Q: What does r²SCAN ΔSCF on HSE06 geometries give for a Si atom (bonded to 3 O at 1.63 to 1.65 Å and 1 Si at 2.39 Å; 1.8 Å from the defect's centre; 0.1 Å into the amorphous SiO2 from the interface) at a Si vacancy (charge 0; 0.6 Å into the Si from the interface) in a stack of SiO2-covered Si(001) (model #3) (remark: atoms' shifts narrowly missed their lab check; one small model of the interface; includes a wider rearrangement of the stack; atoms move off their sites; the frozen core made Si's shifts 12% too large in test molecules; includes this model's interface dipole)?
A: The silicon 2p core-electron binding energy relative to its average inside the Si with the defect absent is 3.04 eV.